Relaxed structures from a DFT study of these cases:
- an N dangling bond (backed by two Si) with added H near the interface of Si3N4 on Si(001)
- an N dangling bond (backed by two Si) near the interface of Si3N4 on Si(001)

They can include metastable forms and reference structures, such as a clean host or a free molecule. Learned potentials proposed many of the starting structures, and made any amorphous part.

A periodic cell (H17N72Si163, charge -1), relaxed in r2SCAN:
252
Lattice="11.5491 0 0 0 11.5491 0 0.5542 0.4135 28.1478" pbc="T T T"
N 6.873 3.528 0.034
Si 6.556 8.969 0.007
N 11.41 5.017 0.092
N 6.603 10.661 0.149
H 0.097 5.992 0.232
N 4.045 3.932 0.461
N 4.185 0.284 0.598
Si 9.748 0.455 0.79
Si 9.926 4.559 0.971
Si 9.723 8.474 0.965
Si 2.489 3.454 1.135
Si 5.646 3.804 1.208
Si 2.576 11.528 1.234
Si 2.824 7.726 1.318
Si 5.672 11.43 1.421
Si 5.218 7.85 1.529
Si 9.98 2.37 2.213
Si 2.131 5.664 2.334
Si 9.777 6.393 2.37
Si 5.889 5.821 2.494
Si 9.645 10.208 2.483
Si 6.007 1.931 2.584
Si 2.181 9.64 2.569
Si 2.272 1.808 2.705
Si 5.723 9.682 2.927
Si 8.05 2.169 3.726
Si 0.191 6.059 3.695
Si 0.208 2.154 3.789
Si 7.878 6.054 3.763
Si 0.113 9.888 3.761
Si 3.972 5.778 3.879
Si 7.833 9.851 3.948
Si 4.153 1.936 4.054
Si 3.85 9.738 4.219
Si 0.188 4.116 5.109
Si 7.937 4.087 5.114
Si 0.175 7.93 5.136
Si 0.172 0.227 5.191
Si 7.899 0.273 5.223
Si 7.858 7.889 5.236
Si 4.051 3.934 5.296
Si 3.955 7.702 5.315
Si 4.009 0.126 5.492
Si 9.833 4.066 6.516
Si 9.815 7.863 6.548
Si 9.814 0.183 6.598
Si 2.068 4.036 6.561
Si 6.024 4.035 6.557
Si 2.026 7.85 6.611
Si 5.936 7.84 6.596
Si 2.017 0.206 6.688
Si 6.017 0.189 6.682
Si 9.815 2.155 7.913
Si 9.817 5.955 7.936
Si 9.809 9.771 7.949
Si 2.041 2.158 7.984
Si 5.979 2.151 7.977
Si 2.057 5.936 7.958
Si 5.97 5.934 7.957
Si 2.07 9.77 7.973
Si 5.974 9.758 7.971
Si 4.01 2.158 9.293
Si 7.911 2.153 9.313
Si 11.688 2.155 9.347
Si 11.714 5.936 9.338
Si 4.011 5.959 9.285
Si 7.889 5.951 9.311
Si 7.886 9.741 9.337
Si 4.021 9.777 9.304
Si 11.718 9.747 9.351
Si 4.017 0.188 10.593
Si 7.891 0.186 10.599
Si 11.715 0.179 10.624
Si 3.998 4.073 10.68
Si 7.881 4.069 10.713
Si 11.715 4.063 10.742
Si 4.015 7.848 10.698
Si 7.872 7.821 10.739
Si 11.727 7.82 10.747
Si 5.95 0.225 11.919
Si 2.103 0.207 11.955
Si 5.914 4.086 12.042
Si 9.797 11.674 11.964
Si 2.111 4.081 12.097
Si 9.796 4.072 12.091
Si 2.119 7.833 12.122
Si 5.918 7.83 12.1
Si 9.795 7.784 12.108
Si 5.88 2.127 13.312
Si 9.802 2.059 13.266
Si 2.072 9.859 13.329
Si 5.975 9.873 13.275
Si 2.144 2.103 13.353
Si 9.794 9.76 13.352
Si 2.139 5.932 13.603
Si 5.88 5.913 13.56
Si 9.8 5.917 13.594
Si 7.85 2.019 14.53
Si 11.723 2.024 14.592
Si 4.045 10.024 14.57
Si 7.86 9.739 14.675
Si 11.704 9.78 14.712
Si 4.025 2.194 14.792
Si 7.808 5.843 14.922
Si 11.76 5.925 14.989
Si 4.025 5.925 15.117
Si 7.846 11.718 15.925
Si 4.118 8.222 15.969
Si 11.636 11.726 16.02
Si 4.013 0.28 16.127
Si 7.865 3.738 16.08
Si 11.716 3.789 16.097
Si 7.771 7.866 16.144
Si 11.834 7.98 16.244
Si 3.996 3.801 16.58
H 9.606 9.787 17.122
Si 9.678 0.676 17.288
Si 9.796 3.152 17.285
Si 9.737 8.301 17.312
Si 2.356 8.676 17.392
Si 6.028 11.696 17.395
Si 1.988 11.785 17.398
Si 5.905 8.523 17.463
Si 6.174 3.21 17.653
Si 1.806 3.303 17.734
N 6.068 10.125 18.18
N 2.103 10.243 18.248
N 6.283 1.542 18.459
N 1.625 1.635 18.477
N 2.768 7.417 18.526
N 5.649 7.355 18.716
H 6.382 6.656 18.796
N 9.807 3.994 18.871
N 6.653 4.328 18.946
N 1.337 4.516 18.936
H 11.586 7.161 18.884
H 6.777 10.086 18.924
N 4.019 5.083 19.423
Si 4.175 6.818 19.398
N 11.125 9.887 19.431
Si 9.921 11.151 19.409
Si 1.355 7.317 19.528
Si 9.813 8.713 19.622
Si 8.229 4.061 19.676
Si 11.335 4.242 19.762
Si 1.241 10.143 19.788
Si 0.786 1.358 20.056
N 8.744 10.077 20.129
N 10.668 0.869 20.22
Si 6.421 1.674 20.23
Si 5.369 4.294 20.195
Si 2.476 4.881 20.265
H 10.049 1.647 20.418
N 1.631 8.719 20.522
N 7.832 2.612 20.614
N 5.112 2.696 20.703
N 0.507 2.918 20.655
N 1.75 6.322 20.804
H 4.038 10.32 20.84
N 1.593 11.526 20.801
N 9.286 7.753 20.981
N 8.399 5.042 21.087
H 6.088 8.592 21.14
N 4.158 7.17 21.16
N 10.955 5.06 21.27
N 5.998 0.55 21.51
Si 2.582 7.725 21.521
H 6.517 5.799 21.596
Si 8.34 9.209 21.609
N 5.78 5.109 21.659
Si 9.6 6.148 21.69
N 6.621 9.216 21.743
N 3.096 4.361 21.807
N 3.993 10.391 21.859
Si 11.256 3.478 22.048
Si 8.305 3.583 21.998
Si 4.889 1.783 22.163
Si 4.284 5.714 22.218
Si 2.654 11.446 22.245
Si 5.693 10.557 22.317
N 3.175 1.559 22.361
N 9.789 2.769 22.379
H 11.588 8.764 22.51
Si 2.513 3.092 22.838
H 11.037 11.538 22.808
N 11.291 7.949 23.035
N 2.386 8.065 23.091
N 0.825 3.018 23.215
N 8.969 9.536 23.232
N 9.278 6.41 23.419
N 7.998 3.801 23.707
N 5.454 2.044 23.814
Si 9.814 8.076 23.838
N 2.1 10.795 23.79
N 10.902 11.511 23.818
N 8.23 0.936 23.856
Si 9.111 2.405 23.904
N 4.196 5.916 23.904
Si 1.1 7.417 23.922
N 6.045 10.838 24.016
N 1.346 5.766 24.073
Si 9.237 11.075 24.184
Si 2.766 9.169 24.333
N 3.072 3.51 24.382
Si 6.595 0.883 24.451
H 0.583 5.259 24.51
Si 8.372 5.325 24.483
Si 2.817 5.194 24.734
N 4.305 8.808 24.736
Si 11.995 2.717 24.841
Si 0.831 11.501 24.76
N 7.036 6.31 24.896
Si 5.461 5.705 25.014
N 10.283 2.501 25.073
Si 4.481 2.814 25.065
N 1.402 8.385 25.324
Si 5.476 9.772 25.277
N 1.307 1.46 25.532
N 10.099 8.388 25.558
N 5.24 4.17 25.777
N 11.955 4.062 25.902
N 8.832 10.837 25.865
N 9.117 4.882 26.008
N 11.919 10.688 26.145
N 6.616 1.041 26.198
Si 10.311 3.719 26.243
N 3.953 1.732 26.312
N 7.01 8.845 26.308
Si 11.684 9.008 26.254
Si 8.826 9.22 26.36
N 2.813 5.329 26.482
Si 6.768 7.091 26.451
N 5.193 6.533 26.599
N 4.862 10.583 26.638
Si 2.329 1.704 26.926
Si 8.033 0.398 27.033
Si 5.082 0.662 27.017
H 4.012 10.134 26.951
Si 4.448 5.068 27.064
Si 1.425 4.562 27.153
H 10.262 3.272 27.633
Si 8.588 5.087 27.675
N 7.792 6.581 27.698
Si 12.029 11.056 27.816
N 9.075 1.337 27.897
N 2.067 3.169 27.937
H 2.982 8.321 28.041
N 11.619 9.234 28.033
N 2.07 11.872 27.991
H 7.768 2.975 28.126
H 8.385 7.314 28.078
N 8.852 9.004 28.076

A periodic cell (H17N72Si163, charge -1), relaxed in r2SCAN:
252
Lattice="11.5491 0 0 0 11.5491 0 0.5542 0.4135 28.1478" pbc="T T T"
N 6.879 3.544 0.041
Si 6.51 8.98 0.043
N 11.433 5.008 0.087
N 6.548 10.676 0.142
N 4.044 3.921 0.461
N 4.149 0.255 0.591
Si 9.747 0.467 0.765
Si 9.948 4.56 0.964
Si 9.654 8.501 1.034
Si 2.482 3.449 1.132
Si 5.644 3.81 1.209
Si 2.544 11.509 1.24
Si 2.784 7.72 1.313
Si 5.635 11.439 1.427
Si 5.175 7.85 1.543
Si 9.986 2.371 2.205
Si 2.108 5.656 2.325
Si 9.758 6.389 2.375
Si 5.87 5.824 2.501
Si 9.621 10.248 2.518
Si 5.994 1.935 2.585
Si 2.152 9.629 2.58
Si 2.264 1.803 2.703
Si 5.7 9.689 2.934
Si 8.045 2.168 3.72
Si 0.175 6.056 3.695
Si 0.204 2.153 3.793
Si 7.862 6.05 3.766
Si 0.092 9.888 3.776
Si 3.947 5.774 3.878
Si 7.807 9.868 3.966
Si 4.141 1.937 4.056
Si 3.826 9.736 4.226
Si 0.175 4.115 5.112
Si 7.921 4.083 5.115
Si 0.162 7.925 5.141
Si 0.161 0.228 5.199
Si 7.88 0.285 5.236
Si 7.845 7.891 5.235
Si 4.036 3.934 5.299
Si 3.941 7.697 5.316
Si 3.995 0.127 5.495
Si 9.819 4.062 6.517
Si 9.801 7.86 6.55
Si 9.801 0.184 6.603
Si 2.054 4.035 6.565
Si 6.01 4.032 6.558
Si 2.014 7.847 6.614
Si 5.923 7.839 6.596
Si 2.005 0.208 6.694
Si 5.999 0.194 6.691
Si 9.802 2.154 7.918
Si 9.804 5.952 7.936
Si 9.798 9.769 7.949
Si 2.029 2.158 7.991
Si 5.963 2.153 7.985
Si 2.046 5.934 7.962
Si 5.96 5.932 7.957
Si 2.06 9.768 7.975
Si 5.963 9.756 7.971
Si 3.997 2.157 9.3
Si 7.899 2.151 9.317
Si 7.878 5.947 9.311
Si 11.702 5.933 9.338
Si 4.001 5.956 9.286
Si 7.875 9.738 9.337
Si 4.011 9.774 9.305
Si 11.676 2.152 9.353
Si 11.708 9.745 9.351
Si 4.008 0.184 10.595
Si 7.88 0.181 10.599
Si 11.706 0.173 10.628
Si 3.989 4.073 10.684
Si 7.871 4.066 10.715
Si 11.706 4.063 10.745
Si 4.007 7.845 10.698
Si 7.863 7.817 10.737
Si 11.717 7.817 10.747
Si 5.942 0.219 11.922
Si 2.096 0.2 11.958
Si 5.906 4.083 12.043
Si 9.785 11.666 11.965
Si 2.102 4.079 12.099
Si 9.787 4.07 12.092
Si 2.111 7.829 12.12
Si 5.91 7.825 12.099
Si 9.785 7.781 12.107
Si 5.875 2.123 13.31
Si 9.798 2.054 13.262
Si 2.067 9.851 13.332
Si 5.97 9.865 13.277
Si 2.14 2.099 13.352
Si 9.78 9.753 13.355
Si 2.133 5.931 13.603
Si 5.875 5.91 13.56
Si 9.791 5.917 13.594
Si 7.847 2.018 14.525
Si 11.719 2.013 14.587
Si 4.043 10.011 14.574
Si 7.849 9.729 14.686
Si 11.695 9.772 14.708
Si 4.021 2.189 14.79
Si 7.802 5.843 14.924
Si 11.752 5.921 14.983
Si 4.021 5.921 15.116
Si 7.845 11.719 15.919
Si 4.12 8.212 15.981
Si 11.635 11.715 16.017
Si 4.012 0.272 16.121
Si 7.867 3.737 16.075
Si 11.712 3.784 16.084
Si 7.755 7.857 16.164
Si 11.823 7.974 16.24
Si 3.998 3.804 16.57
H 9.592 9.781 17.133
Si 9.677 0.675 17.283
Si 9.798 3.15 17.281
Si 9.73 8.295 17.316
Si 2.347 8.666 17.387
Si 6.027 11.706 17.385
Si 1.992 11.767 17.39
Si 5.895 8.531 17.491
Si 6.176 3.225 17.644
Si 1.809 3.3 17.708
N 6.084 10.141 18.179
N 2.115 10.227 18.252
N 6.277 1.555 18.45
N 1.633 1.631 18.454
N 2.753 7.423 18.538
N 5.634 7.416 18.801
N 9.814 3.992 18.866
N 6.665 4.34 18.939
N 1.343 4.504 18.914
H 6.369 6.719 18.891
H 11.573 7.173 18.859
H 6.824 10.109 18.892
N 4.021 5.112 19.419
Si 4.147 6.851 19.441
N 11.143 9.884 19.41
Si 9.937 11.145 19.396
Si 1.336 7.313 19.516
Si 9.84 8.704 19.625
Si 8.238 4.062 19.674
Si 11.341 4.239 19.756
Si 1.251 10.117 19.787
Si 0.796 1.364 20.018
N 8.774 10.067 20.135
N 10.692 0.858 20.21
Si 6.425 1.69 20.209
Si 5.382 4.332 20.185
Si 2.478 4.865 20.246
H 10.073 1.627 20.442
N 7.847 2.604 20.608
N 0.525 2.914 20.642
N 1.604 8.693 20.558
N 5.148 2.732 20.708
N 1.672 6.271 20.78
N 1.626 11.529 20.762
H 6.221 8.796 20.931
N 9.352 7.757 21.006
N 8.408 5.04 21.086
N 4.048 7.186 21.203
N 10.954 5.036 21.273
H 3.931 9.728 21.293
N 5.945 0.541 21.475
N 5.784 5.174 21.628
H 6.535 5.849 21.593
Si 2.422 7.611 21.597
Si 8.41 9.217 21.639
Si 9.615 6.138 21.703
N 6.674 9.239 21.73
N 3.119 4.367 21.784
Si 11.272 3.459 22.042
Si 8.329 3.577 21.996
N 3.994 10.302 22.137
Si 4.916 1.819 22.16
Si 4.288 5.732 22.225
Si 2.62 11.552 22.204
N 3.206 1.599 22.304
N 9.806 2.748 22.37
Si 5.813 10.59 22.353
H 11.664 8.83 22.692
Si 2.527 3.118 22.824
H 11.052 11.523 22.848
N 0.847 2.985 23.199
N 11.386 8.033 23.245
N 2.375 8.117 23.159
N 8.994 9.54 23.259
N 9.315 6.418 23.42
N 8.03 3.812 23.702
Si 3.287 9.423 23.683
N 2.144 10.852 23.722
N 5.469 2.036 23.812
N 8.265 0.953 23.872
Si 9.141 2.417 23.909
N 1.466 5.772 23.932
N 4.238 5.896 23.907
Si 9.847 8.081 23.911
N 10.929 11.487 23.859
N 6.16 10.857 24.027
Si 1.18 7.45 24.187
Si 9.258 11.075 24.222
H 0.667 5.258 24.282
N 3.097 3.49 24.367
Si 6.636 0.912 24.472
Si 8.409 5.338 24.488
N 4.491 8.798 24.575
Si 2.847 5.18 24.722
Si 12.022 2.687 24.837
Si 0.866 11.42 24.786
N 7.067 6.313 24.9
Si 5.498 5.687 25.017
N 10.309 2.507 25.073
Si 4.492 2.802 25.076
Si 5.589 9.761 25.283
N 1.293 1.405 25.551
N 9.986 8.375 25.626
N 5.275 4.149 25.775
N 1.191 7.805 25.791
N 12.003 4.065 25.854
N 8.828 10.867 25.904
N 9.144 4.884 26.011
N 12.023 10.516 26.131
N 6.598 1.053 26.21
Si 10.363 3.744 26.23
N 3.939 1.726 26.316
N 6.984 8.864 26.327
Si 11.639 8.842 26.373
Si 8.789 9.251 26.41
N 2.852 5.28 26.467
Si 6.781 7.092 26.454
N 5.213 6.517 26.593
N 4.818 10.571 26.563
H 3.921 10.144 26.763
Si 2.314 1.69 26.944
Si 5.058 0.635 27.012
Si 8.01 0.423 27.059
Si 1.442 4.565 27.131
Si 4.468 5.049 27.058
H 10.329 3.278 27.616
Si 8.603 5.093 27.676
N 7.809 6.591 27.699
Si 12.01 11.009 27.786
N 9.033 1.371 27.931
N 2.051 3.163 27.941
H 2.946 8.315 28.036
N 2.041 11.859 28.003
H 7.78 2.99 28.142
H 12.077 6.43 28.135
H 8.39 7.33 28.088
N 8.793 9.033 28.131
N 11.534 9.259 28.113

A periodic cell (H17N72Si163, charge +1), relaxed in r2SCAN:
252
Lattice="11.5491 0 0 0 11.5491 0 0.5542 0.4135 28.1478" pbc="T T T"
N 6.856 3.517 0.018
N 11.408 5.015 0.106
N 6.506 10.567 0.071
Si 6.621 8.896 0.155
H 0.119 5.974 0.307
N 4.107 0.028 0.459
N 4.036 3.914 0.461
Si 9.657 0.459 0.788
Si 9.923 4.541 0.981
Si 9.741 8.457 0.992
Si 2.475 3.443 1.136
Si 5.637 3.772 1.208
Si 2.499 11.461 1.202
Si 2.795 7.696 1.323
Si 5.599 11.359 1.363
Si 5.199 7.778 1.566
Si 9.942 2.354 2.214
Si 2.122 5.634 2.348
Si 9.77 6.371 2.379
Si 5.955 1.872 2.543
Si 5.885 5.764 2.526
Si 9.613 10.203 2.486
Si 2.132 9.605 2.57
Si 2.268 1.766 2.672
Si 5.704 9.655 2.919
Si 8.005 2.131 3.708
Si 0.181 6.034 3.706
Si 0.194 2.113 3.767
Si 7.873 6.033 3.778
Si 0.079 9.864 3.776
Si 3.959 5.749 3.895
Si 4.129 1.903 4.045
Si 7.81 9.834 3.955
Si 3.82 9.715 4.208
Si 0.179 4.077 5.099
Si 7.913 4.051 5.109
Si 0.156 7.905 5.147
Si 0.158 0.207 5.196
Si 7.88 0.256 5.227
Si 7.841 7.871 5.244
Si 4.037 3.9 5.301
Si 3.94 7.685 5.317
Si 3.996 0.101 5.489
Si 9.819 4.033 6.506
Si 9.8 0.167 6.601
Si 2.054 4.011 6.562
Si 6.01 4.016 6.561
Si 2.013 7.836 6.615
Si 5.92 7.829 6.602
Si 9.798 7.846 6.557
Si 2.007 0.188 6.689
Si 6.001 0.173 6.687
Si 9.806 2.137 7.92
Si 9.804 5.929 7.93
Si 2.035 2.139 7.99
Si 5.971 2.135 7.985
Si 2.048 5.917 7.957
Si 5.96 5.919 7.959
Si 5.966 9.746 7.979
Si 2.062 9.756 7.979
Si 9.8 9.758 7.954
Si 4.004 2.147 9.302
Si 7.904 2.141 9.323
Si 4.002 5.949 9.287
Si 7.882 5.939 9.313
Si 11.704 5.923 9.334
Si 7.88 9.734 9.345
Si 4.014 9.769 9.311
Si 11.682 2.142 9.353
Si 11.711 9.739 9.355
Si 4.015 0.179 10.603
Si 7.89 0.177 10.615
Si 11.714 0.169 10.632
Si 3.997 4.066 10.685
Si 7.879 4.061 10.721
Si 11.714 4.056 10.744
Si 4.012 7.841 10.701
Si 7.871 7.813 10.742
Si 11.724 7.81 10.745
Si 5.947 0.219 11.933
Si 2.103 0.203 11.965
Si 5.913 4.086 12.05
Si 9.801 11.671 11.979
Si 2.11 4.081 12.1
Si 9.798 4.072 12.097
Si 2.116 7.831 12.122
Si 5.917 7.829 12.103
Si 9.797 7.784 12.111
Si 5.884 2.128 13.32
Si 9.815 2.062 13.277
Si 2.074 9.853 13.338
Si 5.976 9.866 13.29
Si 2.148 2.105 13.357
Si 9.803 9.756 13.365
Si 2.143 5.935 13.604
Si 5.885 5.918 13.566
Si 9.807 5.923 13.598
Si 7.86 2.025 14.532
Si 11.738 2.032 14.608
Si 4.044 10.02 14.586
Si 7.869 9.74 14.686
Si 11.715 9.779 14.73
Si 4.027 2.201 14.797
Si 7.817 5.857 14.925
Si 11.769 5.934 14.993
Si 4.029 5.94 15.12
Si 7.861 11.725 15.926
Si 4.122 8.23 16.003
Si 11.655 11.731 16.032
Si 4.016 0.288 16.131
Si 7.881 3.753 16.073
Si 11.735 3.808 16.11
Si 7.782 7.873 16.164
Si 11.86 7.98 16.267
Si 4.004 3.83 16.57
H 9.638 9.788 17.158
Si 9.695 0.685 17.29
Si 9.81 3.165 17.283
Si 9.761 8.297 17.32
Si 2.003 0.261 17.416
Si 2.365 8.697 17.437
Si 6.037 11.717 17.381
Si 5.921 8.551 17.48
Si 6.18 3.247 17.631
Si 1.832 3.358 17.753
N 6.085 10.156 18.191
N 2.123 10.272 18.294
N 6.287 1.576 18.439
N 1.644 1.678 18.486
N 2.779 7.5 18.637
H 6.382 6.677 18.8
N 5.682 7.416 18.779
N 9.822 4.026 18.868
N 6.66 4.364 18.939
H 6.832 10.121 18.896
N 1.365 4.591 18.969
H 11.617 7.268 19.03
Si 9.951 11.159 19.404
N 4.035 5.159 19.468
Si 4.205 6.888 19.454
N 11.163 9.896 19.482
Si 9.859 8.715 19.621
Si 8.241 4.094 19.656
Si 1.392 7.413 19.668
Si 11.35 4.285 19.75
Si 1.271 10.185 19.832
Si 0.79 1.401 20.04
N 8.772 10.078 20.123
N 10.681 0.887 20.223
Si 6.429 1.715 20.187
Si 5.385 4.334 20.186
Si 2.489 4.962 20.302
H 10.053 1.672 20.362
N 7.836 2.64 20.596
N 0.508 2.953 20.643
N 5.116 2.729 20.681
N 1.694 8.815 20.674
N 1.6 11.586 20.819
N 1.801 6.405 20.931
H 3.95 10.228 20.919
N 9.334 7.771 21.002
H 6.165 8.66 20.997
N 8.409 5.066 21.08
N 4.221 7.216 21.238
N 10.974 5.096 21.265
N 5.999 0.58 21.474
H 6.549 5.799 21.612
Si 2.676 7.815 21.641
Si 8.374 9.216 21.59
N 5.813 5.107 21.677
Si 9.614 6.157 21.676
N 6.638 9.223 21.705
N 3.123 4.397 21.825
N 3.987 10.427 21.922
Si 11.252 3.507 22.025
Si 8.306 3.603 21.977
Si 4.885 1.813 22.121
Si 4.326 5.722 22.234
Si 5.717 10.584 22.22
Si 2.637 11.518 22.243
N 3.178 1.606 22.36
N 9.791 2.789 22.364
H 11.651 8.789 22.465
Si 2.512 3.138 22.828
H 10.99 11.609 22.777
N 11.402 8.034 23.094
N 0.827 3.081 23.201
N 8.98 9.529 23.229
N 2.593 8.18 23.266
N 9.336 6.424 23.419
N 7.998 3.814 23.694
N 5.433 2.015 23.798
Si 9.877 8.088 23.82
N 2.025 10.915 23.809
N 10.847 11.565 23.786
N 8.219 0.958 23.86
Si 9.116 2.427 23.885
N 4.239 5.936 23.932
N 6.121 10.786 23.941
Si 1.205 7.501 23.98
N 1.41 5.851 24.091
Si 9.212 11.079 24.159
Si 6.586 0.876 24.4
N 3.066 3.531 24.385
H 0.604 5.341 24.433
Si 8.417 5.325 24.466
Si 2.615 9.402 24.453
Si 11.986 2.794 24.82
Si 2.847 5.216 24.753
Si 0.722 11.592 24.77
N 7.054 6.27 24.875
Si 4.45 2.781 25.048
Si 5.504 5.615 25.014
N 10.284 2.538 25.052
Si 5.83 9.705 25.22
N 4.161 9.392 25.262
N 1.416 8.485 25.397
N 1.24 1.515 25.536
N 10.113 8.386 25.561
N 5.231 4.106 25.798
N 8.777 10.815 25.834
N 11.946 4.128 25.886
N 9.116 4.885 26.011
N 11.811 10.746 26.135
N 6.501 0.885 26.152
N 3.869 1.644 26.234
Si 10.315 3.734 26.243
N 7.03 8.783 26.213
Si 11.643 9.061 26.282
Si 8.838 9.208 26.35
Si 6.793 7.027 26.433
N 4.625 10.308 26.42
N 2.824 5.351 26.494
N 5.214 6.498 26.572
Si 4.946 0.55 26.905
Si 2.257 1.714 26.925
Si 7.963 11.891 27.013
Si 1.42 4.588 27.149
Si 4.445 5.05 27.073
H 4.495 9.746 27.263
H 10.277 3.223 27.613
Si 8.589 5.064 27.681
N 7.81 6.574 27.692
Si 11.94 11.099 27.816
N 8.956 1.305 27.896
N 2.067 3.179 27.907
H 8.437 7.29 28.043
H 2.997 8.301 28.031
N 11.602 9.274 28.039
N 1.985 11.879 27.97
H 7.749 2.961 28.107
N 8.87 8.986 28.062
